Computed values

| formula | space group | theory | Frohlich binding (hole) [meV] | Frohlich binding (electron) [meV] |
|---|---|---|---|---|
| SrAl2S4 | Cccm | r²SCAN | 90 | 76 |
| Sc2Se3 | Fddd | r²SCAN | 34 | 35 |
| CsSm2CuSe4 | Cmcm | r²SCAN | 38 | 37 |
| tetragonal LaVO4 | I41/amd | r²SCAN | 248 | 180 |
| Cu2AlBSe4 | I-4 | r²SCAN | 15 | 7 |
| In3GaP4 | P-43m | r²SCAN | 13 | 5 |
| ordered CdTe0.5Se0.5 | I-42d | r²SCAN | 18 | 8 |
| rutile GeO2 | - | r²SCAN | 216 | 96 |
| BaCuScS3 | Cmcm | r²SCAN | 55 | 53 |
| MgB4 | Pnma | r²SCAN | 18 | 26 |
| CuAu-type CuInS2 | - | r²SCAN | 17 | 6 |
| Al5P3Se3 | Pmm2 | r²SCAN | 44 | 22 |